Simulation summary

- α-cristobalite SiO2(101) with a single-silanol density of 4.9 nm⁻², band of the Si-O stretch of OH bonded to Si (mixed with the motion of the slab's own bonds; 3 modes per cell) at the reacting site before the step Hf-O-H* + ZnEt2 → Hf-O-ZnEt* + C2H6 (earlier: HfCl4 binds at O-H and loses Cl as HCl, then H2O replaces the grafted group's Cl with OH, releasing HCl (three times)), 1.6 nm² cell: r²SCAN+rVV10 (remark: such values missed their lab check in r2SCAN+rVV10) harmonic band position averaged over modes with intensities as weights 952 cm-1, ω_harm (D in place of H) 947 cm-1